Computed values

1. amorphous InGaZnO4 (cooled at 3 K/ps), In atom (bonded to 5 O; 3.92 Å from the defect) at an O vacancy holding one H (charge +1; as H on metal; the missing O was bonded to 2 In and 1 Zn; nearest metals Zn at 1.8 Å, In at 2.1 Å, In at 2.1 Å, Ga at 3.3 Å and Zn at 3.5 Å): r2SCAN (remark: such values missed their lab check, which had only other elements; a learned potential made the glass) quadrupole coupling C_Q of ¹¹⁵In 104 MHz, field-gradient asymmetry η 0.27